Q: What does DFT-PBEsol give for trigonal Ca3Cd2Cu2P4 (space group P-3m1)?
A: The minimum optical phonon frequency ω_min at the Γ point (imaginary modes negative) is 59.84 cm-1.